Calculated properties

Crystal	Space group	Case	Functional	Remark	Result
α-Al2O3	R-3c	N on O's site next to a vacancy of Al, in its lowest form at each charge	DFT-HSE06	not checked against measurements	charge-state -1 relaxation volume, Fermi level pinned to the valence band edge 4.1 Å3; relaxation volume for q = -1, EF at the CBM -4.1 Å3
beta-silicon nitride	-	interstitial Rh atom, most stable geometry for each charge state	DD-r²SCAN	not checked against measurements	relaxation volume ΔV_rel of the 0 charge state 3.1 Å3
beta-Ga2O3	C2/m	Mn on Ga's site, in its lowest form at each charge	DFT-r2SCAN	not checked against measurements	charge-state -1 relaxation volume, Fermi level pinned to the valence band edge 7.0 Å3; relaxation volume for q = -1, EF at the CBM -0.2 Å3
cubic scandium oxide	-	complex of a vacant O site and a F substitutional on O, most stable geometry for each charge state	DFT-HSE06	not checked against measurements	charge-state +1 relaxation volume, Fermi level pinned to the valence band edge 1.2 Å3; relaxation volume for q = +1, EF at the CBM 2.5 Å3; min. slope of formation energy vs. (001) biaxial tensile strain across orientational variants of the defect, q = +1, EF = VBM -27 meV/%; biaxial strain coefficient of the defect formation energy ((001) plane, tensile positive), highest value over all orientations, charge state +1, Fermi energy at the valence-band edge 2 meV/%; strain sensitivity of the defect formation energy under [110] uniaxial tensile stress, signed minimum over orientations (q = +1, Fermi level at VBM) -21 meV/%; max. dE_f/dε over orientations (uniaxial stress ∥ [110], tensile ε > 0, q = +1, EF = E_VBM) 5 meV/%